Calculated properties

When a single Ti adatom on graphene under 1.5% of biaxial tension is calculated with r²SCAN+rVV10, the shortest distance to an C atom at the transition state of the lowest-barrier hop is 2.22 Å, the elevation above the unadsorbed surface's outermost atom at the activated state of the easiest hop is 2.12 Å, the Bader charge at the saddle point of the lowest-barrier hop is 0.70 e and the size of the adatom's Hirshfeld spin moment at the activated state of the easiest hop is 2.87 μB.